Computed values

When In$_2$NP (space group P$\bar{4}$m2) is calculated with LDA (remark: without LO-TO splitting), the ω$_{max}$(Γ) is 443 cm⁻¹.